First-principles data

Crystal, Symmetry, System, Theory, Remark, Result, measured
BaCN2, R-3m, -, DSH, -, calculated energy band gap 5.38 eV, -
Ta4Nb4CoRu, Cmmm, -, vdW-DF-C09, -, D(E) averaged from about 0.4 eV below to about 0.4 eV above EF 0.785 states/eV per atom; spin polarization near the Fermi level -0.49 %; largest single-site spin moment (m_max) 0.362 μ_B, -
LaRh2Zn2B, P4/mmm, -, DFT (r2SCAN), -, phonon-limited basal-plane resistivity at 300 K 24.45 μΩ cm; phonon-limited resistivity along the c axis at 300 K 15.53 μΩ cm; electron-phonon coupling constant λ 0.173; electronic mean free path ℓ at 300 K 13.59 nm, -
TiNb2WN4, P3m1, -, DFT (PBEsol), -, cell volume per atom 10.2 Å3/atom, -
Al3B2Sb5, R3m, -, hybrid DFT (HSE06), -, calculated energy band gap 0.27 eV, -
ordered Zr2Se0.5S0.5, P-6m2, -, SOGGA, -, ΔHf -1.05 eV atom⁻¹, -
ordered Ta0.5Nb0.5Mo2, P-3m1, -, DFT (PBEsol), -, cell volume per atom 16.0 Å3/atom, -
RbNaTeCl6, P312, -, DFT (PBEsol), -, cell volume per atom 32.9 Å3/atom, -
SnSSe, I4_1md, uniaxial strain ε = +0.5% along [110], DFT (r2SCAN), -, unit-cell edge length a 7.569 Å; c-axis lattice parameter 10.68 Å; mass density 4.991 g/cm^3; average nearest-neighbor distance 2.626 Å; shortest S–neighbor distance in the first coordination shell 2.593 Å; largest S–ligand distance in the first coordination shell 2.611 Å, -
AgPt3, Pmmm, -, hybrid DFT (HSE06), -, D(E) averaged from about 0.2 eV below to about 0.2 eV above EF 0.712 states/eV per atom, -
10H-ZnS, P6_3mc, "(0001) biaxial strain, ε = -1.6%", DFT (PBEsol), -, calculated energy band gap 2.12 eV, unstrained ZnS (phase not stated): band gap = 3.7 eV (298 K)
Cd3Zn4S7, R3m, -, DFT (r2SCAN), -, directionally averaged hole effective mass (harmonic mean) 0.545 m_e, -
LaY2Rh3C6, C2, -, DFT (PBEsol), doubtful: it relaxed to a cell whose proportions differ from the given one's by over 8%, ΔHf -0.35 eV atom⁻¹, -
L10 NiFe, P4/mmm, uniaxial strain ε = -1.5% along [100], optPBE-vdW, -, lowest optical phonon frequency at Γ (imaginary shown as negative) 193.8 cm-1, -
NbVN2, Pmm2, 1 + 1 superlattice, HSEsol, -, calculated energy band gap 0.00 eV, -
ordered Mg0.75Cd0.125Zn0.125, I4/mmm, -, hybrid DFT (HSE06), -, D(E) averaged from about 0.2 eV below to about 0.2 eV above EF 0.306 states/eV per atom, -
Ca2LaBiO6, C2/m, using the Ca2LaNbO6 cell parameters, r²SCAN+D3(BJ)-ATM, -, calculated Eg^dir 2.706 eV, -
YMnFeAl2C, Pmmm, -, DFT (LDA), -, magnetic moment 0.08 μB per atom, -
Sc2FeRuIn2, Amm2, -, MACE-MPA-0 (machine-learned potential), -, lowest optical phonon frequency at Γ (imaginary shown as negative) 83.45 cm-1, -
Y2NiCu, Amm2, -, hybrid DFT (HSE06), -, ΔHf -0.34 eV atom⁻¹, -
Ba2LaRuO6, P-1, "ε_biax = +1% in the (100) plane, all other strains zero", DFT (PBEsol), not the ground state, lowest optical phonon frequency at Γ (imaginary shown as negative) 55.48 cm-1, -
Zr6Ga2FeN3, C2/m, -, DFT (PBEsol), -, ΔHf -1.10 eV atom⁻¹, -
CdZnAl2In2O8, Cm, -, hybrid DFT (HSE06), -, maximum zone-centre phonon frequency ω_max of the modelled cell 737.9 cm-1; mixing enthalpy with respect to R3m CdZnIn4O8 and R3m CdZnAl4O8 77.56 meV per atom, -
ZrRu3B, Pm-3m, using the TaRu3B cell parameters, hybrid DFT (HSE06), -, calculated energy band gap 0.00 eV, -